Calculated properties

Hf2ON2 [I4/mmm], interstitial H / hybrid DFT (HSE06) / transition level ε(+1/−1) measured from the VBM: 2.47 eV / transition level ε(+1/−1) measured down from the CBM: 0.55 eV
B₁₂Zr [Fm3̄m, No. 225], B–Zr antisite pair, charge: 0 / DFT (r2SCAN) (remark: ends as another defect, in which an exchanged atom lies far from the site that it was given) / energy required to interchange two atoms on nearby lattice sites: 6.73 eV
Li₄O₅U [I4/m, No. 87], Zn_Li defect / r2SCAN with HSE06 band edges (remark: further charges may be stable) / transition level ε(+1/0) measured from the VBM: 2.82 eV / transition level ε(+1/0) measured down from the CBM: 1.21 eV
(001) Ba₂Co₄La₂O₁₁ surface [Pmmm, No. 47], top layer 2 O, then Ba, from the bulk band edges / DFT (r2SCAN) / IP: 2.84 eV
Ba2CaOsO6 [Fm-3m], (100) surface, ending in O over 2 Ba and, on the other side, ending in CaOsO4 over O / DFT (r2SCAN) / surface energy γ̄ (mean of top and bottom surfaces): 1.09 J/m2 / tensile surface stress averaged over both faces and all in-plane directions: 1.3 N/m
Pr5Sn3 [P63/mcm], (10-11) surface, ending in Sn over half a plane of Pr and Pr / DFT (r2SCAN) / specific surface energy: 1.00 J/m2
Cr₂O₁₂RuSr₆ [C2/m, No. 12] / DFT (r2SCAN) / μ_0M_s: 0.084 T / spin polarization at E_F: 100 %
(101̄1) MoRu₃ surface [P6₃/mmc, No. 194], top layer MoRu, then 2 Ru / DFT (r2SCAN) / specific surface energy: 3.07 J/m2
Zr3O [P6322], (10-10) surface, ending in Zr2O over 2 Zr / DFT (r2SCAN) / vertical relaxation of surface oxygen (negative towards the centre of the slab): -0.12 Å / vertical relaxation of surface zirconium (negative towards the centre of the slab): -0.14 Å
(0001) Cl₉RbW₃ surface [P3̄, No. 147], top layer Rb, then 6 Cl, from the bulk band edges / hybrid DFT (HSE06) / EA: 4.26 eV
Cu2MgTiS4 [I-42m], self-trapped hole / DFT (r2SCAN) (remark: no self-trapped carrier was found) / polaron binding energy: 0.00 eV
(101̄1) RhSn₄ surface [P3₁21, No. 152], top layer half a layer of Sn, then 2 Sn and, on the other side, top layer half a layer of Sn, then 4 Sn / DFT (r2SCAN) / surface energy γ̄ (mean of top and bottom surfaces): 0.70 J/m2 / tensile surface stress averaged over both faces and all in-plane directions: 1.1 N/m
(101̄1) μ-phase Fe₆Ta₇ surface, top layer half a layer of Ta, then 2 Fe / DFT (r2SCAN) / work function: 4.18 eV
(100) half-Heusler GePtTi surface, top layer TiGe, then Pt, from the bulk band edges / DFT (r2SCAN) / EA: 3.35 eV
monoclinic ZrO2 [P21/c], Sr on Zr's site next to a vacancy of O / hybrid DFT (HSE06) (remark: the host may rearrange around Sr_Zr–v_O(+2); shallow levels aren't counted) / most positive stable net charge: 2 e
wurtzite AlN [P6₃mc, No. 186], Al_N defect, optimal growth conditions for forming the defect / r2SCAN with HSE06 band edges / defect formation energy at the valence band maximum (q = +4): -3.09 eV / defect formation energy at the valence band maximum (q = +3): -0.29 eV / defect formation energy at the valence band maximum (q = +1): 5.25 eV / defect formation energy at the valence band maximum (q = 0): 8.95 eV / defect formation energy at the valence band maximum (q = -1): 13.11 eV / defect formation energy at the valence band maximum (q = -2): 17.91 eV
MgZn2Te3 [Cc], F on Te's site, site 4a at 0.37 0.41 0.11 / r2SCAN+rVV10 with HSE06 band edges / transition level ε(+1/−1) measured from the VBM: 1.50 eV / transition level ε(+1/−1) measured down from the CBM: 1.09 eV
AuCuGa₂O₄ [P6̄m2, No. 187], Mg_Cu defect, optimal growth conditions for forming the defect / r2SCAN with HSE06 band edges (remark: further charges may be stable) / formation energy with the Fermi level at midgap: 2.81 eV
monoclinic As₂Se₃, Ge_As defect, Wyckoff position 4e at (0.37, 0.2, 0.76) / r2SCAN+rVV10 with HSE06 band edges / transition level ε(+1/0) measured from the VBM: 0.70 eV / transition level ε(+1/0) measured down from the CBM: 1.30 eV / transition level ε(0/−1) measured from the VBM: 0.73 eV
(010) HfOZr surface [P2₁/c, No. 14], top layer half a layer of O, then HfZr / DFT (r2SCAN) / vertical relaxation of surface oxygen (negative towards the centre of the slab): -0.16 Å
(010) La₆PS₅ surface [C2/m, No. 12], top layer La₂S₂, then La₂PS / r2SCAN+rVV10 / specific surface energy: 1.19 J/m2
CsO₈P₂Sb [P3̄, No. 147], V_Cs defect, optimal growth conditions for forming the defect / r2SCAN with HSE06 band edges (remark: further charges may be stable) / formation energy with the Fermi level at midgap: 0.75 eV
α-V2O5 [Pmmn], self-trapped electron / r2SCAN+rVV10 / polaron binding energy: 0.14 eV / level depth from the CBM (E_CBM − E): 0.50 eV / strain energy of the distorted lattice: 0.36 eV
(010) monoclinic InO₄V surface [C2/m, No. 12], top layer 2 O (out of 6 O), then In, half a layer of V, 4 O (out of 6 O) and In₂V₂O₄ / DFT (r2SCAN) / specific surface energy: 0.65 J/m2